formula	symmetry	case	theory	remark	result
Ni	Fm-3m	substitutional Mo dopant	RPBE	this method missed its lab check	relaxation volume 4.3 Å³; dE_f/dε for biaxial strain in the (111) plane, tension positive -69 meV/%; ∂E_form/∂ε for [100] uniaxial loading with free lateral relaxation, tensile strain positive -14 meV/%
HCOOH adsorbed on amorphous SiO2 with 4.1 OH per nm²	-	coverage 0.69 per nm², intact	RPBE-D3//r²SCAN+rVV10	the same calculation in r2SCAN+rVV10 missed its lab check; one small patch, and a learned potential made the glass; the surface is metastable, as it has a lower form	adsorption energy (negative if bound) -0.77 eV
gas-phase reaction AlH2(acac) → AlH2 + acac	-	acac: acetylacetonate	optB88-vdW//PBE0-D3(BJ)	not checked against measurements	ΔH_rxn at 298 K 552.1 kJ/mol
one gold atom on an unsupported, defect-free monolayer of 1T-HfS2	-	as adsorbed, periodic sheet model with 48 atoms	r²SCAN+rVV10	the spin state depends on the k-mesh	top filled electronic level, measured from the vacuum level on the side where the atom sits -5.05 eV; lowest unoccupied eigenvalue aligned to the electrostatic vacuum potential on the atom's side -4.92 eV
free-standing HfO2 slab (parent phase: monoclinic P21/c, orientation: (110), cation layers: 8)	-	after adsorption of 1 HF per 38 Å² on each of the two surfaces	r²SCAN+rVV10	not checked against measurements; sensitive to the arrangement of H; the k-mesh can miss a band edge	ionization energy averaged over both surfaces 7.69 eV; depth of the conduction band minimum below the vacuum level, averaged over both faces 3.05 eV; theoretical bandgap (counting any surface states) 4.64 eV
aqueous cleavage of the Si-Si bond of SiH2-SiH2 in the ring SiH2(SiH2)3 (a cluster model of amorphous silicon) by water	-	direct reaction in pure water with 3 more waters included explicitly, no intermediate adduct	PBE0-D3(BJ)/SMD//B3LYP-D4	this method missed its lab check	ΔG(separated reactants → reactant complex) at 25 °C 24.1 kJ/mol; ΔG‡ relative to separated reactants at 25 °C (TS1: Si–O forming, Si–Si breaking, H transfer) 93.7 kJ/mol; relative free energy of the post-cleavage intermediate carrying a new group on its center (25 °C, sum of isolated reactants set to zero) 56.5 kJ/mol; G(TS2, 2 H transfers) − G(separated reactants) at 25 °C 54.8 kJ/mol; product-complex free energy at 25 °C, referenced to the free reactants -78.7 kJ/mol
Hf3Ni7	P-1	r²SCAN geometry, a < b < c setting	PBEsol + Boltzmann transport with a constant mean free path	not checked against measurements	orbital MR (B ⊥ I, Bλ = 100 T nm, three-axis average) 3.6 %; orbital MR (B ⊥ I, Bλ = 1000 T nm, three-axis average) 79 %; ordinary (orbital) longitudinal magnetoresistance averaged over three axes at a field–mean-free-path product of 100 T nm 2.1 %; ordinary (orbital) longitudinal magnetoresistance averaged over three axes at a field–mean-free-path product of 1000 T nm 38 %
bare (0001) face of ruthenium	-	reaction HfCpCl3 → C5H4Cl3Hf* + H* (by C-H scission; HfCpCl3 = trichloro(cyclopentadienyl)hafnium) at a full inhibitor layer of bis(dimethylamino)dimethylsilane (bound by SiMe2(NMe2)2 → SiC6H17N2* + ½ H2; 1.9 per nm²), lateral cell area 1.57 nm², under 10 Pa of gas	transition-state theory on r²SCAN+rVV10	not checked against measurements; assumes that the H is carried off; the inhibitors move aside, over an unknown barrier; with estimated vibrations	log₁₀ of the net reaction rate per surface site (s⁻¹) at 150 °C, side reactions ignored -6.7; log₁₀ of the net reaction rate per surface site (s⁻¹) at 250 °C, side reactions ignored -5.8; log₁₀ of the net reaction rate per surface site (s⁻¹) at 350 °C, side reactions ignored -5.2
Ru2Al3	I4/mmm	randomly placed Al atoms on Ru sites, concentration 30% on the ruthenium sublattice, 12.0 per 100 sites overall	PBEsol	-	crystallographic density Dx 5.61 g/cm³; volumetric strain with respect to the ideal crystal with an equal number of sites (error bar of at least 0.5 percentage points) 4.8 %
Rh2Si (101) surface	Pnma	outer planes as cut: Rh/Si/Si/Rh at depths of 0.0/0.2/1.3/1.5 Å, axes: 5.5 × 3.9 × 7.4 Å	RPBE//rev-vdW-DF2	not checked against measurements	surface energy (at mid-range chemical potentials) 2.00 J m⁻²
gaseous MoOCl⁻	-	anion of: chlorooxomolybdenum	ωB97M-V//ωB97X-D3(BJ)	a ground state's spin is unsure	multiplicity of the most stable spin state 3
5-atom Ni cluster on the bare NiAl(110) surface	-	most stable cluster geometry obtained, surface reaction not included	r²SCAN+rVV10	this method missed its lab check	energy gain per atom on clustering of isolated adatoms (positive if clustering is favorable) 0.38 eV; E_f/atom, referenced to the bulk metal 0.82 eV; E_bind per atom, free-atom reference (positive = stable) 4.03 eV; reaction energy for dissociation into adsorbed fragments of 3 and 2 atoms 0.92 eV
gas-phase metathesis of TiBr4 with SiH3N(CH3)2 to form Ti(N(CH3)2)Br3 and SiH3Br	-	-	PBE0-D3(BJ)//ωB97X-D3(BJ)	not checked against measurements	heat of reaction ΔH at 298 K -12.1 kJ/mol
amorphous WO3 with 4.1 OH per nm² (a model of tungsten's native oxide)	-	tetrakis(ethylmethylamido)hafnium adsorbed, 1.46 nm² cell	transition-state theory on r²SCAN+rVV10	not checked against measurements; one patch of a glass that a learned potential made	Ea(molecular desorption, 250 °C) in the Arrhenius rate law 1.75 eV; log10 A (s⁻¹), molecular desorption, 250 °C 22.0; log10 of the rate coefficient for molecular desorption in s⁻¹ at 150 °C 1.1; log10 of the rate coefficient for molecular desorption in s⁻¹ at 250 °C 5.1; log10 of the rate coefficient for molecular desorption in s⁻¹ at 350 °C 7.8; log10 of the rate coefficient for molecular desorption in s⁻¹ at 450 °C 9.7
tetragonal (P42/nmc) ZrO2 with Ca on 3.12% of the cation sites and compensating vacancies on 1.56% of the O sites	-	clamped to the polar phase's (111) plane at -2% biaxial strain, in its own lowest orientation, one quasi-random Zr31CaO63 cell	PBEsol	the same calculation in r2SCAN+rVV10 missed its lab check	relative energy with respect to the ferroelectric Pca2_1 film -7.9 meV per formula unit
amorphous 2:1:1 indium-gallium-zinc oxide	-	O atom (neighbours Ga at 1.90 Å (which has 4 O), Zn at 1.92 Å (4 O), In at 2.12 Å (5 O), In at 2.40 Å (6 O); 2.36 Å from the defect) at interstitial H (charge 0; as H on metal; nearest metals Zn at 1.7 Å, In at 2.5 Å, Ga at 2.6 Å, In at 2.7 Å and In at 2.7 Å)	LAK on r²SCAN geometries	a learned potential made the glass; this form is never the stable one in HSE06	s-channel spin population in the atom's projector augmented-wave sphere 0.006 electrons; l = 1 projected spin population in the atom's PAW augmentation sphere 0.101 electrons